DFT results

GaRhCoTa (F-43m) / DFT-r2SCAN / theoretical band gap with spin-orbit coupling 0.00 eV
BiPtTi (R-3m) / r2SCAN+rVV10 / theoretical band gap with spin-orbit coupling 0.00 eV
PaTh2S3 (P-3m1) / DFT-r2SCAN / theoretical band gap with spin-orbit coupling 0.00 eV
Pt2Te3Se (C2/m) / DFT-HSE06 / theoretical band gap with spin-orbit coupling 0.00 eV
Ag2Au3F6 (R-3c) / DFT-r2SCAN / theoretical band gap with spin-orbit coupling 0.00 eV
RhTlNaF6 (P42nm) / DFT-r2SCAN / theoretical band gap with spin-orbit coupling 0.00 eV
Pa7Te (Fm-3m) / DFT-r2SCAN / theoretical band gap with spin-orbit coupling 0.00 eV
Cm2H4Te (R-3m) / DFT-r2SCAN / theoretical band gap with spin-orbit coupling 1.53 eV
PdCuAu (Cmcm) / DFT-r2SCAN / theoretical band gap with spin-orbit coupling 0.00 eV
SnZnLa3 (C2/m) / DFT-r2SCAN / theoretical band gap with spin-orbit coupling 0.00 eV
CuPt4 (I4/m) / DFT-r2SCAN / theoretical band gap with spin-orbit coupling 0.00 eV
AuIr5Sc6 (Cmmm) / DFT-r2SCAN / theoretical band gap with spin-orbit coupling 0.00 eV